Relaxed structures from a DFT study of interstitial H near the interface of amorphous Al2O3 on monolayer MoS2

They can include metastable forms and reference structures, such as a clean host or a free molecule. Learned potentials proposed many of the starting structures, and made any amorphous part.

A periodic cell (Al60H9Mo16O94S32, charge -1), relaxed in r2SCAN+rVV10:
211
Lattice="12.6898 0 0 0 10.9897 0 0 0 19.6064" pbc="T T T"
S 11.467 4.356 1.431
S 9.826 7.161 1.422
S 6.698 1.644 1.487
S 9.878 1.619 1.489
S 3.533 1.656 1.506
S 1.931 4.409 1.543
S 5.103 4.395 1.49
S 8.277 4.385 1.463
S 3.521 7.136 1.512
S 6.686 7.147 1.479
S 0.388 7.155 1.491
S 5.115 9.89 1.496
S 8.283 9.887 1.485
S 11.454 9.868 1.529
S 0.335 1.65 1.573
S 1.943 9.868 1.55
Mo 11.423 6.228 2.896
Mo 8.283 0.726 3.044
Mo 6.699 3.479 3.039
Mo 9.874 3.478 3.013
Mo 5.127 6.222 3.05
Mo 8.283 6.225 3.013
Mo 6.706 8.974 3.048
Mo 9.857 8.952 3.044
Mo 1.957 0.746 3.069
Mo 5.12 0.734 3.055
Mo 11.451 0.713 3.079
Mo 0.337 3.5 3.079
Mo 3.534 3.486 3.07
Mo 1.94 6.257 3.106
Mo 0.357 8.928 3.114
Mo 3.557 8.964 3.069
S 11.438 4.481 4.545
S 0.35 1.657 4.632
S 3.548 1.651 4.616
S 6.708 1.652 4.607
S 9.864 1.665 4.597
S 1.939 4.399 4.635
S 5.13 4.395 4.617
S 8.298 4.396 4.576
S 3.568 7.141 4.631
S 6.725 7.137 4.603
S 9.91 7.113 4.564
S 1.959 9.887 4.598
S 5.136 9.895 4.619
S 8.29 9.882 4.607
S 11.434 9.872 4.631
S 0.516 7.216 4.842
H 1.505 7.756 5.709
H 2.013 10.661 6.582
H 8.394 6.931 6.763
H 9.03 1.806 7.005
H 3.21 2.338 7.309
O 11.401 3.523 7.339
O 2.244 2.647 7.376
O 2.288 10.918 7.478
O 11.67 6.6 7.73
O 8.541 6.893 7.721
O 10.551 9.165 7.697
O 4.728 2.054 7.799
O 12.351 0.655 7.851
O 9.446 1.62 7.854
O 0.76 8.91 7.902
O 6.659 4.573 8.031
Al 11.223 2.03 8.142
O 3.872 4.807 8.117
Al 12.018 4.902 8.126
O 1.089 5.359 8.082
Al 1.34 1.327 8.244
Al 10.241 7.564 8.204
Al 12.004 9.889 8.243
Al 0.78 7.156 8.334
O 2.742 7.59 8.348
Al 5.265 3.621 8.411
Al 2.22 4.075 8.479
Al 2.529 9.394 8.489
O 4.562 9.906 8.455
Al 7.143 6.091 8.616
O 5.635 7.153 8.601
Al 5.174 0.625 8.703
Al 3.978 6.432 8.779
O 6.845 1.083 9.14
O 0.512 2.781 9.241
Al 8.566 1.415 9.407
Al 5.546 8.743 9.389
O 2.364 1.118 9.684
O 10.852 1.948 9.909
O 11.588 4.839 9.867
O 10.12 7.237 9.916
O 0.257 7.324 10.04
O 12.031 9.92 10.033
O 9.373 0.049 10.187
O 5.279 3.41 10.213
O 2.655 3.783 10.167
O 7.615 6.211 10.325
O 6.912 9.358 10.266
O 2.177 9.669 10.263
O 4.875 0.565 10.518
O 3.728 6.178 10.541
O 8.038 2.584 10.649
Al 1.644 2.416 10.665
Al 11.812 3.266 10.665
Al 11.209 0.306 10.82
Al 11.544 6.407 10.765
Al 6.22 1.94 10.874
O 4.671 8.584 10.911
Al 0.591 8.868 10.931
Al 3.145 0.163 10.967
Al 4.019 4.468 11.127
Al 8.252 10.111 11.117
Al 8.956 7.162 11.335
O 0.124 0.973 11.4
Al 3.442 7.573 11.654
Al 6.858 5.624 11.798
Al 5.649 9.964 11.769
O 0.521 3.276 11.851
O 9.194 8.848 11.874
O 7.075 0.192 12.018
O 10.588 3.531 12.036
Al 8.865 3.138 12.072
O 10.253 6.229 12.115
O 2.625 1.689 12.153
O 1.784 7.95 12.162
O 5.338 4.984 12.314
O 12.586 5.724 12.273
O 12.077 8.449 12.351
O 3.93 10.369 12.44
O 10.645 10.858 12.519
O 5.885 2.298 12.643
O 7.731 4.33 12.691
O 2.897 4.401 12.656
O 7.76 6.811 12.755
Al 0.758 1.572 12.921
Al 1.025 4.456 13.114
Al 10.97 4.942 13.104
Al 10.579 9.147 13.065
O 8.836 1.826 13.22
Al 0.481 7.19 13.158
O 6.232 9.037 13.205
O 4.036 7.149 13.333
Al 7.101 1.264 13.64
Al 3.226 2.725 13.638
Al 10.335 1.079 13.732
Al 6.102 3.835 13.715
O 1.426 0.055 13.782
Al 3.163 10.837 13.892
Al 3.415 5.613 14.034
O 12.017 1.577 14.101
Al 8.139 5.741 14.115
O 1.497 2.876 14.155
O 1.582 5.899 14.163
Al 4.94 8.409 14.19
O 12.205 4.364 14.329
O 9.662 4.803 14.325
O 4.351 3.904 14.516
O 9.477 8.67 14.49
O 3.759 1.308 14.675
O 12.114 7.166 14.692
O 6.896 2.633 14.842
O 6.585 5.27 14.816
Al 7.519 9.158 14.781
O 6.971 10.921 14.825
O 11.716 9.772 14.919
O 3.696 9.516 14.951
Al 0.286 10.952 15.106
O 9.79 0.458 15.238
Al 12.614 2.843 15.408
O 6.057 8.26 15.523
Al 0.077 5.656 15.692
O 8.493 6.582 15.73
O 3.677 5.907 15.82
Al 10.154 7.146 15.783
Al 12.565 8.389 16.018
Al 10.056 9.821 16.049
Al 9.932 4.36 16.056
O 1.189 9.619 16.143
O 0.53 1.297 16.268
O 10.827 2.833 16.253
Al 4.416 4.359 16.299
Al 4.104 1.446 16.429
O 11.03 5.686 16.42
O 0.698 4.128 16.505
Al 2.906 9.542 16.528
O 8.271 9.64 16.454
Al 7.041 2.767 16.61
Al 7.116 5.522 16.604
O 0.988 7.008 16.65
Al 7.091 0.035 16.673
Al 9.876 1.411 16.715
O 3.365 3.013 16.835
O 8.357 4.145 16.795
O 10.92 8.367 16.789
O 5.759 1.332 16.899
O 5.924 4.105 17.06
Al 2.67 6.638 17.128
O 3.027 0.213 17.217
O 8.183 1.456 17.168
Al 5.599 8.093 17.215
O 3.667 8.159 17.339
O 10.599 0.006 17.495
Al 1.38 0.804 17.706
Al 1.989 3.826 17.65
O 6.347 6.66 17.686
O 5.971 9.802 17.714
H 11.365 10.834 18.082
O 2.71 5.282 18.184
H 5.514 10.208 18.462
O 1.535 2.371 18.584
O 0.353 10.751 18.596
H 0.615 10.185 19.326
H 1.02 2.37 19.418

A periodic cell (Al60H9Mo16O94S32, net moment 1 μB), relaxed in r2SCAN+rVV10:
211
Lattice="12.6898 0 0 0 10.9897 0 0 0 19.6064" pbc="T T T"
S 3.608 1.682 1.513
S 6.777 1.681 1.514
S 9.943 1.682 1.528
S 2.007 4.421 1.54
S 5.189 4.422 1.516
S 8.359 4.428 1.515
S 11.536 4.43 1.516
S 0.434 7.173 1.505
S 3.618 7.157 1.508
S 6.777 7.169 1.524
S 9.935 7.183 1.517
S 2.032 9.916 1.537
S 5.201 9.915 1.514
S 8.358 9.92 1.522
S 11.496 9.923 1.544
S 0.399 1.693 1.596
Mo 2.024 0.779 3.077
Mo 5.192 0.762 3.066
Mo 8.352 0.764 3.075
Mo 11.51 0.76 3.101
Mo 0.422 3.535 3.108
Mo 3.603 3.508 3.078
Mo 6.774 3.509 3.073
Mo 9.944 3.522 3.074
Mo 5.193 6.245 3.076
Mo 2.026 6.259 3.066
Mo 8.36 6.253 3.073
Mo 11.528 6.267 3.059
Mo 0.408 8.997 3.064
Mo 3.63 8.979 3.066
Mo 6.78 9.002 3.078
Mo 9.93 9.003 3.091
S 0.427 1.684 4.645
S 3.617 1.673 4.617
S 6.77 1.679 4.63
S 9.929 1.695 4.631
S 2.028 4.443 4.639
S 5.191 4.416 4.633
S 8.358 4.425 4.633
S 11.52 4.463 4.616
S 0.434 7.165 4.615
S 3.612 7.162 4.63
S 6.777 7.168 4.633
S 9.945 7.17 4.629
S 2.022 9.905 4.58
S 5.194 9.921 4.626
S 8.351 9.925 4.642
S 11.525 9.914 4.64
H 0.45 8.792 6.606
H 2.157 10.511 6.56
H 8.301 6.899 6.751
H 9.159 1.885 7.059
H 3.228 2.272 7.261
O 2.255 2.551 7.319
O 11.335 3.52 7.329
O 2.265 10.734 7.506
O 0.449 8.795 7.577
O 11.596 6.578 7.694
O 8.475 6.842 7.705
O 10.374 9.156 7.694
O 12.337 0.61 7.813
O 4.733 1.998 7.775
O 9.531 1.613 7.906
O 6.613 4.523 8.014
O 1.041 5.322 8.033
O 3.802 4.77 8.081
Al 11.954 4.896 8.094
Al 1.359 1.228 8.189
Al 11.328 2.059 8.211
Al 10.152 7.53 8.181
Al 11.806 9.915 8.211
Al 0.725 7.092 8.269
O 2.665 7.634 8.279
Al 5.21 3.588 8.382
Al 2.145 3.991 8.43
O 4.662 9.851 8.459
Al 7.097 6.032 8.607
O 5.584 7.103 8.577
Al 2.865 9.409 8.573
Al 5.234 0.609 8.698
Al 3.9 6.408 8.723
O 6.878 1.058 9.136
O 0.501 2.722 9.113
Al 8.587 1.408 9.409
Al 5.639 8.662 9.415
O 2.372 1.082 9.642
O 11.575 4.87 9.847
O 10.084 7.243 9.9
O 0.243 7.371 9.949
O 10.919 1.951 9.981
O 12.052 9.91 9.962
O 2.581 3.743 10.128
O 9.409 0.053 10.192
O 5.223 3.371 10.181
O 2.222 9.645 10.223
O 7.579 6.208 10.309
O 6.971 9.317 10.278
O 4.887 0.539 10.496
O 3.66 6.167 10.485
Al 1.567 2.352 10.612
O 8.033 2.586 10.639
Al 11.717 3.353 10.722
Al 11.258 0.293 10.829
Al 11.528 6.457 10.751
Al 6.216 1.943 10.861
O 4.694 8.553 10.894
Al 0.615 8.872 10.902
Al 3.154 0.2 10.981
Al 3.959 4.442 11.079
Al 8.289 10.117 11.134
Al 8.931 7.183 11.338
O 0.231 0.874 11.372
Al 3.447 7.548 11.633
O 0.463 3.232 11.81
Al 6.822 5.627 11.784
Al 5.656 9.952 11.775
O 9.216 8.855 11.902
O 7.078 0.176 12.014
O 10.524 3.593 12.048
O 2.624 1.685 12.119
Al 8.82 3.146 12.084
O 10.25 6.275 12.11
O 1.786 7.942 12.112
O 12.582 5.72 12.219
O 5.295 4.974 12.258
O 12.084 8.434 12.29
O 3.928 10.36 12.422
O 10.675 10.854 12.506
O 5.877 2.288 12.623
O 2.865 4.38 12.612
O 7.686 4.334 12.687
O 7.731 6.814 12.738
Al 0.764 1.541 12.908
Al 1 4.437 13.071
Al 10.936 4.994 13.114
Al 0.493 7.175 13.122
Al 10.62 9.142 13.101
O 8.824 1.819 13.211
O 6.212 9.023 13.21
O 4.027 7.133 13.307
Al 7.085 1.256 13.637
Al 3.21 2.715 13.609
Al 10.322 1.068 13.717
Al 6.073 3.83 13.696
O 1.428 0.044 13.78
Al 3.165 10.821 13.884
Al 3.396 5.594 14.002
O 12.003 1.574 14.06
O 1.475 2.865 14.114
Al 8.089 5.759 14.118
O 1.572 5.884 14.113
Al 4.921 8.383 14.192
O 12.181 4.367 14.292
O 9.621 4.839 14.317
O 4.322 3.902 14.483
O 9.463 8.641 14.503
O 3.754 1.302 14.648
O 12.121 7.157 14.639
O 6.871 2.632 14.824
O 6.535 5.274 14.799
Al 7.492 9.149 14.786
O 11.701 9.746 14.837
O 6.952 10.913 14.819
O 3.669 9.491 14.937
Al 0.269 10.929 15.086
O 9.781 0.44 15.219
Al 12.584 2.835 15.377
O 6.032 8.255 15.528
Al 0.048 5.649 15.662
O 8.429 6.589 15.74
O 3.651 5.904 15.788
Al 10.085 7.156 15.792
Al 9.896 4.363 16.04
Al 12.547 8.362 15.979
Al 10.028 9.816 16.045
O 1.151 9.606 16.125
O 0.492 1.285 16.241
O 10.794 2.834 16.211
Al 4.383 4.357 16.278
Al 4.082 1.44 16.409
O 10.995 5.698 16.387
O 0.667 4.118 16.47
Al 2.872 9.533 16.514
O 8.251 9.636 16.452
Al 7.014 2.762 16.595
Al 7.068 5.517 16.603
O 0.964 6.99 16.618
Al 7.064 0.03 16.671
Al 9.855 1.408 16.692
O 3.332 3.005 16.797
O 8.323 4.145 16.778
O 10.913 8.37 16.761
O 5.736 1.328 16.886
O 5.889 4.095 17.04
O 8.164 1.452 17.145
Al 2.646 6.629 17.101
O 2.993 0.21 17.183
Al 5.563 8.089 17.22
O 3.632 8.153 17.327
O 10.592 0.005 17.468
Al 1.959 3.819 17.618
Al 1.351 0.805 17.683
O 6.295 6.647 17.69
O 5.944 9.798 17.711
H 11.346 10.831 18.071
O 2.687 5.27 18.151
H 5.509 10.199 18.474
O 1.508 2.37 18.558
O 0.338 10.751 18.588
H 0.613 10.207 19.329
H 1.018 2.364 19.408

A periodic cell (Al60H9Mo16O94S32, net moment 1 μB), relaxed in r2SCAN+rVV10:
211
Lattice="12.6898 0 0 0 10.9897 0 0 0 19.6064" pbc="T T T"
S 3.573 1.759 1.52
S 6.733 1.759 1.519
S 9.9 1.758 1.522
S 1.968 4.503 1.533
S 5.15 4.505 1.525
S 8.315 4.506 1.516
S 11.492 4.508 1.51
S 3.574 7.238 1.531
S 6.73 7.247 1.533
S 0.39 7.252 1.506
S 9.891 7.259 1.519
S 1.994 9.99 1.546
S 5.159 9.993 1.525
S 8.313 9.994 1.525
S 11.458 9.995 1.536
S 0.36 1.764 1.591
Mo 5.15 0.839 3.076
Mo 8.314 0.84 3.073
Mo 11.468 0.827 3.092
Mo 1.988 0.852 3.079
Mo 0.377 3.612 3.099
Mo 3.563 3.586 3.08
Mo 6.735 3.589 3.079
Mo 9.905 3.601 3.07
Mo 1.966 6.336 3.076
Mo 5.157 6.322 3.094
Mo 8.315 6.331 3.076
Mo 11.489 6.341 3.058
Mo 0.363 9.072 3.069
Mo 3.585 9.07 3.081
Mo 6.737 9.078 3.088
Mo 9.893 9.084 3.089
S 0.384 1.759 4.638
S 3.573 1.753 4.623
S 6.734 1.756 4.634
S 9.897 1.771 4.62
S 1.978 4.514 4.637
S 5.151 4.489 4.641
S 8.323 4.501 4.634
S 11.479 4.538 4.616
S 0.379 7.248 4.626
S 3.556 7.244 4.643
S 6.741 7.246 4.646
S 9.907 7.248 4.627
S 1.967 9.982 4.588
S 5.155 10.002 4.639
S 8.316 10.004 4.644
S 11.486 9.991 4.641
H 2.035 10.711 6.543
H 8.386 6.923 6.759
H 8.868 1.503 6.931
H 3.183 7.576 7.025
H 3.215 2.325 7.295
O 11.408 3.41 7.27
O 2.257 2.655 7.365
O 2.249 10.933 7.469
O 11.558 6.408 7.726
O 8.556 6.876 7.713
O 10.686 9.042 7.713
O 12.338 0.607 7.818
O 9.356 1.465 7.758
O 4.745 2.051 7.78
O 0.858 8.775 7.903
Al 11.1 1.911 8.009
O 6.706 4.562 8.028
O 3.949 4.823 8.022
O 3.131 7.66 8.001
O 1.087 5.372 8.052
Al 1.291 1.365 8.235
Al 12.033 4.7 8.188
Al 10.218 7.484 8.23
Al 12.096 9.842 8.245
Al 0.464 7.065 8.268
Al 5.325 3.595 8.39
Al 2.296 4.133 8.387
O 4.604 9.928 8.416
Al 2.598 9.448 8.452
Al 7.226 6.053 8.645
O 5.769 7.162 8.589
Al 5.229 0.639 8.686
Al 4.18 6.387 8.752
O 6.881 1.099 9.143
O 0.508 2.789 9.221
Al 8.631 1.412 9.425
Al 5.61 8.765 9.351
O 2.271 1.089 9.696
O 10.697 1.912 9.762
O 11.576 4.694 9.906
O 10.118 7.167 9.936
O 0.188 7.26 10.001
O 12.109 9.931 10.038
O 2.73 3.821 10.064
O 5.317 3.43 10.195
O 2.221 9.592 10.2
O 9.355 10.961 10.187
O 6.939 9.357 10.269
O 7.641 6.173 10.357
O 4.865 0.593 10.48
O 3.74 6.203 10.453
Al 1.717 2.517 10.615
O 8.053 2.56 10.671
Al 11.819 3.034 10.689
Al 11.104 0.236 10.794
Al 11.522 6.271 10.778
O 4.69 8.582 10.839
Al 3.153 0.173 10.936
Al 6.243 1.936 10.876
Al 0.587 8.783 10.913
Al 4.055 4.477 11.104
Al 8.256 10.072 11.176
O 12.505 1.205 11.37
Al 8.972 7.121 11.375
Al 3.459 7.592 11.606
O 0.598 3.315 11.813
Al 6.872 5.603 11.829
Al 5.647 9.941 11.758
O 9.216 8.803 11.907
O 7.054 0.179 12.019
O 2.595 1.676 12.094
Al 8.862 3.113 12.104
O 10.608 3.416 12.073
O 10.238 6.125 12.116
O 1.784 7.902 12.091
O 5.327 5.001 12.315
O 12.585 5.699 12.273
O 12.096 8.423 12.35
O 3.91 10.341 12.384
O 10.608 10.814 12.523
O 5.857 2.291 12.639
O 2.929 4.366 12.595
O 7.718 4.298 12.707
O 7.774 6.785 12.786
Al 0.72 1.615 12.862
Al 1.057 4.454 13.106
Al 10.975 4.862 13.114
Al 0.506 7.155 13.148
Al 10.619 9.119 13.122
O 8.805 1.788 13.234
O 4.052 7.15 13.25
O 6.224 9.012 13.184
Al 7.075 1.241 13.648
Al 3.232 2.706 13.624
O 1.381 0.04 13.668
Al 10.322 1.062 13.718
Al 6.07 3.812 13.754
Al 3.125 10.793 13.835
Al 3.491 5.586 13.968
O 12.009 1.559 14.091
O 1.499 2.859 14.128
Al 8.144 5.694 14.135
O 1.643 5.879 14.118
Al 4.945 8.364 14.174
O 12.224 4.348 14.336
O 9.658 4.738 14.332
O 4.313 3.897 14.535
O 9.48 8.608 14.52
O 3.75 1.252 14.612
O 12.173 7.141 14.685
O 6.861 2.596 14.849
O 6.581 5.243 14.812
Al 7.522 9.129 14.785
O 6.973 10.885 14.822
O 3.674 9.473 14.894
O 11.701 9.741 14.86
Al 0.267 10.941 15.032
O 9.799 0.437 15.235
Al 12.6 2.817 15.403
O 6.061 8.241 15.511
Al 0.053 5.632 15.703
O 3.785 6.006 15.704
O 8.478 6.526 15.758
Al 10.106 7.144 15.829
Al 12.576 8.361 15.993
Al 9.901 4.341 16.075
O 1.188 9.595 16.064
Al 10.058 9.811 16.056
O 0.536 1.261 16.23
O 10.818 2.82 16.26
Al 4.112 1.395 16.364
Al 4.294 4.412 16.427
O 11.009 5.679 16.414
O 0.673 4.104 16.52
Al 2.901 9.516 16.479
O 8.278 9.612 16.456
Al 6.998 2.737 16.618
Al 7.066 5.477 16.606
Al 7.091 0.005 16.674
Al 9.863 1.396 16.712
O 1.01 6.962 16.662
O 3.323 2.911 16.763
O 8.32 4.108 16.806
O 10.944 8.361 16.784
O 5.749 1.286 16.89
O 5.867 4.074 17.046
Al 2.725 6.635 17.001
O 3.032 0.169 17.17
O 8.17 1.431 17.163
Al 5.598 8.073 17.204
O 3.666 8.156 17.318
O 10.6 10.982 17.491
Al 1.992 3.732 17.592
Al 1.393 0.761 17.665
O 6.315 6.629 17.687
O 5.983 9.772 17.717
O 2.967 5.14 17.883
H 11.371 10.818 18.07
H 5.49 10.196 18.43
O 1.538 2.32 18.572
O 0.373 10.698 18.554
H 0.638 10.182 19.318
H 1.001 2.316 19.396

A periodic cell (Al60H9Mo16O94S32, charge -1), relaxed in r2SCAN+rVV10:
211
Lattice="12.6898 0 0 0 10.9897 0 0 0 19.6064" pbc="T T T"
S 5.116 4.42 1.433
S 6.736 7.219 1.434
S 3.537 1.703 1.494
S 6.698 1.688 1.478
S 9.878 1.71 1.494
S 1.937 4.476 1.54
S 8.295 4.453 1.464
S 11.478 4.465 1.487
S 0.383 7.21 1.503
S 3.514 7.208 1.504
S 9.88 7.222 1.471
S 1.977 9.932 1.547
S 5.106 9.93 1.508
S 8.286 9.953 1.485
S 11.439 9.96 1.512
S 0.337 1.736 1.574
Mo 5.152 6.272 2.917
Mo 8.284 0.792 3.042
Mo 3.548 3.543 3.046
Mo 6.701 3.534 3.017
Mo 9.878 3.556 3.036
Mo 8.29 6.293 3.013
Mo 11.453 6.303 3.031
Mo 6.714 9.017 3.038
Mo 1.951 0.813 3.062
Mo 5.115 0.786 3.051
Mo 11.447 0.793 3.075
Mo 0.349 3.574 3.096
Mo 1.957 6.324 3.111
Mo 0.332 9.039 3.061
Mo 3.533 8.988 3.118
Mo 9.865 9.043 3.055
S 0.353 1.722 4.635
S 3.548 1.715 4.603
S 6.7 1.719 4.598
S 9.857 1.73 4.601
S 1.966 4.461 4.633
S 5.126 4.502 4.564
S 8.278 4.463 4.576
S 11.436 4.501 4.599
S 0.322 7.216 4.619
S 6.668 7.176 4.571
S 9.856 7.206 4.593
S 5.144 9.949 4.621
S 8.276 9.949 4.607
S 1.92 9.958 4.589
S 11.443 9.954 4.626
S 3.372 7.288 4.87
H 2.394 7.837 5.733
H 2.021 10.642 6.573
H 8.364 6.961 6.757
H 9.044 1.803 7
H 3.217 2.317 7.294
O 11.407 3.496 7.328
O 2.251 2.625 7.364
O 2.301 10.896 7.47
O 11.672 6.571 7.702
O 8.539 6.882 7.709
O 10.565 9.139 7.674
O 12.363 0.63 7.835
O 9.458 1.595 7.844
O 4.734 2.028 7.787
O 0.774 8.885 7.876
O 6.669 4.545 8.024
Al 11.236 2.003 8.135
O 3.879 4.781 8.106
Al 12.025 4.877 8.112
O 1.095 5.334 8.064
Al 1.352 1.303 8.233
Al 10.247 7.54 8.184
Al 12.017 9.863 8.222
Al 0.785 7.132 8.303
O 2.754 7.564 8.334
Al 5.272 3.595 8.398
O 4.57 9.879 8.443
Al 2.227 4.052 8.467
Al 2.54 9.369 8.476
Al 7.15 6.066 8.603
O 5.643 7.127 8.59
Al 5.181 0.599 8.689
Al 3.988 6.405 8.768
O 6.853 1.056 9.125
O 0.52 2.756 9.229
Al 8.572 1.388 9.393
Al 5.556 8.718 9.376
O 2.376 1.095 9.673
O 10.867 1.921 9.902
O 11.597 4.816 9.851
O 10.129 7.212 9.896
O 0.265 7.3 10.013
O 12.042 9.894 10.013
O 9.383 0.024 10.172
O 5.284 3.383 10.2
O 2.66 3.761 10.156
O 2.186 9.644 10.248
O 7.626 6.185 10.312
O 6.921 9.332 10.252
O 4.884 0.538 10.506
O 3.738 6.153 10.53
O 8.046 2.558 10.635
Al 1.653 2.39 10.654
Al 11.82 3.245 10.652
Al 11.555 6.386 10.748
Al 11.223 0.279 10.807
Al 6.228 1.915 10.861
O 4.681 8.559 10.899
Al 0.601 8.841 10.911
Al 3.154 0.138 10.956
Al 4.027 4.443 11.114
Al 8.262 10.086 11.102
Al 8.965 7.137 11.317
O 0.141 0.94 11.389
Al 3.452 7.548 11.642
O 0.528 3.248 11.839
Al 6.868 5.599 11.784
Al 5.659 9.939 11.757
O 9.204 8.822 11.856
O 7.085 0.166 12.005
O 10.596 3.51 12.021
O 2.636 1.666 12.142
Al 8.874 3.113 12.058
O 10.264 6.208 12.098
O 1.792 7.923 12.144
O 5.348 4.959 12.3
O 12.598 5.699 12.256
O 12.085 8.421 12.33
O 3.939 10.344 12.428
O 10.656 10.832 12.505
O 5.896 2.273 12.63
O 2.906 4.376 12.644
O 7.741 4.305 12.677
O 7.771 6.787 12.739
Al 0.77 1.545 12.91
Al 10.587 9.119 13.045
Al 1.035 4.431 13.099
Al 10.98 4.92 13.088
Al 0.491 7.166 13.141
O 8.848 1.8 13.205
O 6.242 9.012 13.194
O 4.046 7.127 13.321
Al 7.113 1.24 13.627
Al 3.237 2.701 13.626
Al 10.347 1.053 13.717
Al 6.113 3.81 13.701
O 1.438 0.031 13.775
Al 3.176 10.815 13.881
Al 3.425 5.589 14.02
O 12.028 1.553 14.088
O 1.508 2.852 14.142
Al 8.149 5.719 14.101
O 1.592 5.875 14.149
Al 4.95 8.385 14.18
O 12.215 4.341 14.313
O 9.673 4.782 14.309
O 4.363 3.881 14.502
O 9.491 8.646 14.475
O 3.772 1.285 14.663
O 12.126 7.145 14.676
O 6.909 2.609 14.827
O 6.596 5.247 14.801
Al 7.529 9.135 14.769
O 6.983 10.897 14.813
O 3.705 9.493 14.94
O 11.731 9.75 14.909
Al 0.299 10.93 15.099
O 9.803 0.434 15.224
Al 12.626 2.821 15.394
O 6.067 8.24 15.513
Al 0.09 5.634 15.675
O 8.504 6.56 15.715
O 3.689 5.884 15.805
Al 10.165 7.123 15.767
Al 9.944 4.337 16.04
Al 12.577 8.367 16.005
Al 10.07 9.798 16.035
O 1.199 9.599 16.142
O 10.839 2.811 16.239
O 0.541 1.277 16.258
Al 4.43 4.338 16.284
Al 4.118 1.425 16.417
O 11.042 5.664 16.404
O 8.285 9.617 16.44
O 0.711 4.107 16.489
Al 2.919 9.522 16.519
Al 7.054 2.744 16.596
Al 7.127 5.499 16.59
O 1 6.986 16.634
Al 7.103 0.011 16.662
Al 9.889 1.389 16.7
O 3.378 2.992 16.82
O 8.37 4.122 16.78
O 10.932 8.343 16.775
O 5.773 1.309 16.885
O 5.938 4.081 17.045
Al 2.683 6.618 17.114
O 3.039 0.195 17.205
O 8.196 1.433 17.154
Al 5.611 8.071 17.206
O 3.68 8.138 17.326
O 10.614 10.975 17.481
Al 2.003 3.808 17.633
Al 1.395 0.789 17.696
O 6.357 6.635 17.671
O 5.986 9.778 17.707
H 11.377 10.815 18.071
O 2.721 5.263 18.17
H 5.546 10.177 18.469
O 1.549 2.357 18.571
O 0.368 10.747 18.601
H 0.652 10.175 19.318
H 1.032 2.361 19.404
